DFT results

ZnPt3Pd2 in Fddd, No. 70; r²SCAN; plasma frequency: 3.88 eV; rms Fermi velocity: 2.71 ×10⁵ m/s; resistivity times mean free path: 10.4 ×10⁻¹⁶ Ω m²; lowest plasma frequency: 3.44 eV; highest plasma frequency: 4.36 eV; resistivity times mean free path along best axis: 8.86 ×10⁻¹⁶ Ω m²
SrMg4 in I4/m; r²SCAN; plasma frequency: 4.87 eV; rms Fermi velocity: 7.78 ×10⁵ m/s; resistivity times mean free path: 16.8 ×10⁻¹⁶ Ω m²; lowest plasma frequency: 4.61 eV; highest plasma frequency: 5.00 eV; resistivity times mean free path along best axis: 16.4 ×10⁻¹⁶ Ω m²
AgCa3C in P-1, No. 2; r²SCAN; plasma frequency: 2.56 eV; rms Fermi velocity: 3.17 ×10⁵ m/s; resistivity times mean free path: 26.3 ×10⁻¹⁶ Ω m²; lowest plasma frequency: 1.90 eV; highest plasma frequency: 3.02 eV; resistivity times mean free path along best axis: 18.8 ×10⁻¹⁶ Ω m²
Ba8MgIn2 in C2/m; r²SCAN; plasma frequency: 1.43 eV; rms Fermi velocity: 2.34 ×10⁵ m/s; resistivity times mean free path: 60.1 ×10⁻¹⁶ Ω m²; lowest plasma frequency: 1.10 eV; highest plasma frequency: 1.87 eV; resistivity times mean free path along best axis: 37.5 ×10⁻¹⁶ Ω m²
Ag5AsO6 in C2/m; r²SCAN; plasma frequency: 1.42 eV; rms Fermi velocity: 1.56 ×10⁵ m/s; resistivity times mean free path: 41.1 ×10⁻¹⁶ Ω m²; lowest plasma frequency: 1.26 eV; highest plasma frequency: 1.67 eV; resistivity times mean free path along best axis: 31.3 ×10⁻¹⁶ Ω m²
Sn2MoZr8 in Immm, No. 71; r²SCAN; plasma frequency: 2.58 eV; rms Fermi velocity: 2.40 ×10⁵ m/s; resistivity times mean free path: 19.8 ×10⁻¹⁶ Ω m²; lowest plasma frequency: 1.91 eV; highest plasma frequency: 3.08 eV; resistivity times mean free path along best axis: 13.7 ×10⁻¹⁶ Ω m²
Al3PdIr2Zr2Hf in Amm2, No. 38; r²SCAN; plasma frequency: 3.76 eV; rms Fermi velocity: 4.79 ×10⁵ m/s; resistivity times mean free path: 18.4 ×10⁻¹⁶ Ω m²; lowest plasma frequency: 1.87 eV; highest plasma frequency: 5.94 eV; resistivity times mean free path along best axis: 7.95 ×10⁻¹⁶ Ω m²
Ag2YF6 in Immm, No. 71; r²SCAN; plasma frequency: 1.24 eV; rms Fermi velocity: 1.98 ×10⁵ m/s; resistivity times mean free path: 62.8 ×10⁻¹⁶ Ω m²; lowest plasma frequency: 0.15 eV; highest plasma frequency: 2.11 eV; resistivity times mean free path along best axis: 21.9 ×10⁻¹⁶ Ω m²